First-principles data

perovskite CaTiO3 with 7 Zr for Ti in 8 formula units (one quasi-random cell, stress-free) was studied in HSE06 on r2SCAN+rVV10 geometries (remark: not checked against measurements), where its energy with respect to 0.125 CaTiO3 + 0.875 CaZrO3 in their perovskite phases equals 40.0 meV per formula unit.